Simulation summary

[r²SCAN+rVV10] BaBiAs2 (C2/m, #12): mean atoms-in-molecules (AIM) charge on Ba = 1.32 e, mean atoms-in-molecules (AIM) charge on Bi = 0.13 e, mean atoms-in-molecules (AIM) charge on As = -0.73 e
[r2SCAN] ScZr2Ni2 (P4/mbm): distance between nearest nickel atoms = 2.57 angstrom, nearest-neighbour Zr–Ni distance = 2.71 angstrom, nearest-neighbour Sc–Ni distance = 2.90 angstrom
[r2SCAN] RhPd2Pt2 (R-3m, #166): 4d-projected local density of states at the Fermi level per eV per rhodium atom = 1.65, 4d-projected local density of states at the Fermi level per eV per palladium atom = 1.38, 5d-projected local density of states at the Fermi level per eV per platinum atom = 1.20
[r2SCAN] CaLaNi (Cmcm, #63): heat of formation = -0.17 eV atom⁻¹
[r2SCAN] GdY2Mg3Ru2Pt (Amm2): 5d-projected local density of states at the Fermi level per eV per gadolinium atom = 0.26, 4f-projected local density of states at the Fermi level per eV per gadolinium atom = 0.017, 4d-projected local density of states at the Fermi level per eV per yttrium atom = 0.28, 4d-projected local density of states at the Fermi level per eV per ruthenium atom = 0.44, 5d-projected local density of states at the Fermi level per eV per platinum atom = 0.062
[r2SCAN] CePrN2 (R-3m, #166): ε2 at 0.5 eV excluding the intraband (Drude) term = 42, ε2 at 0.75 eV excluding the intraband (Drude) term = 9.9, ε2 at 1 eV excluding the intraband (Drude) term = 4.6, ε2 at 1.25 eV excluding the intraband (Drude) term = 4.7, ε2 at 1.5 eV excluding the intraband (Drude) term = 4.9, ε2 at 2 eV excluding the intraband (Drude) term = 8.4
[r2SCAN] BaAu2Ga3 (P6/mmm, #191): gallium 4p occupation number per atom = 2.4, DOS-weighted average of E − EF over occupied Ga 4p states = -3.34 eV
[r²SCAN+U] Ba2CoF6 (P-1, #2): m*_DOS (electrons) = 36 mₑ, effective density of states in the conduction band at 300 K = 5.4e+21 cm⁻³, CB1–CB2 separation within the CBM spin channel = 0.95 eV, separation between the spin-up and spin-down conduction band minima = 0.00 eV, hole DOS effective mass = 19 mₑ, valence band effective density of states Nv at 300 K = 2.2e+21 cm⁻³